Ba2GeSe4 (Ama2) | DSH | theoretical lowest direct band-gap energy E_dir: 3.599 eV
Cd3ZnSe4 (R3m) | SevenNet-0 (machine-learned potential) | atomic volume: 28.3 Å3/atom
ZrNi2Zn3 (P6/mmm) | DFT (LDA) | ΔEf: -0.37 eV per atom
MgRuO4Cl (C2/m) | PBEsol+DMFT | largest long-lived d-shell local moment in the paramagnetic state: 0.499 μ_B | max. d-shell μ_inst: 1.707 μ_B | ratio of the quasiparticle effective mass to the band mass: 1.343
KRb3Pt2H4 (P-4m2), under uniaxial strain of -2.4% in the [100] direction, other dimensions fixed | r²SCAN+D3(BJ) | ε∞ (isotropic average): 3.254 | long-wavelength refractive index n∞ averaged over polarisation directions: 1.804
CuBi2VO6 (C2/m), cell parameters taken from CuBi2MnO6 | DFT-PBEsol (remark: doubtful) | lowest optical phonon frequency at Γ (imaginary shown as negative): -99.10 1/cm
MgCdZn2TeS3 (Cm) | optPBE-vdW | atomic volume: 24.8 Å3/atom
Mo6BGe2 (P-31m) | HISS | atomic volume: 16.3 Å3/atom
Sc2Cu2Zn (Immm) | DFT (r2SCAN) | ΔEf: -0.30 eV per atom
TaZnAg (P4/nmm) | PET-OMat-S (machine-learned potential) | C11: 231.5 GPa | C12: 74.28 GPa | C13: 89.57 GPa | C33: 154.2 GPa | C44: 52.28 GPa
In6As5N (P31m) | MACE-MPA-0 (machine-learned potential) | Hill shear modulus: 23.68 GPa | E_VRH: 62.59 GPa | ω_max(Γ) of the simulation cell: 424.3 1/cm | ΔH_mix relative to InN (P63mc) and InAs (P63mc): 41.85 meV/atom | Poisson's ratio (Hill): 0.322 | empirically estimated Vickers hardness: 3.576 GPa
SrCa2LaNi (P4/mmm) | DFT (r2SCAN) | N(E) within ~0.2 eV of EF: 0.736 states/eV per atom | isotropically averaged Drude plasma energy: 2.599 eV | basal-plane Drude plasma energy ħω_p: 2.336 eV | unscreened plasma frequency along c: 3.058 eV | orientationally averaged ρλ figure of merit: 29.69 10⁻¹⁶ Ω m² | (ρλ)_ab: 36.96 10⁻¹⁶ Ω m²
LaNi4Zn (Cmmm) | DFT-PBEsol (remark: without LO-TO splitting) | highest Γ-point phonon frequency: 290 1/cm
BaIr (P63/mmc) | hybrid DFT (HSE06) | N(E) within ~0.2 eV of EF: 0.374 states/eV per atom | average Fermi velocity: 7.682 10⁵ m/s
Ta3Ti2CN4 (P3m1) | DFT (r2SCAN) | ΔEf: -1.23 eV per atom
TiAgAl5 (P4/mmm) | EAM (force field) (remark: without LO-TO splitting) | highest Γ-point phonon frequency: 289 1/cm